formula & space group & case & method & q_Bader(P) for one atom 0.9 Å from the defect center [e] & q_Bader(P) for one atom 2.3 Å from the defect center [e] & average net Bader charge of 3 indium atoms at a distance of 2.8 Å from the defect centre [e] & average net Bader charge of 3 phosphorus atoms at a distance of 3.8 Å from the defect centre [e] & average net Bader charge of 3 phosphorus atoms at a distance of 4.5 Å from the defect centre [e] & average net Bader charge of 5 indium atoms at a distance of 4.7 Å from the defect centre [e] \\
\hline
zinc-blende InP & F-43m, No. 216 & hydrogen in an interstitial position next to a phosphorus-on-indium antisite defect, defect charge of +1 & r²SCAN & -0.09 & 0.05 & 0.82 & -0.58 & -0.81 & 0.82 \\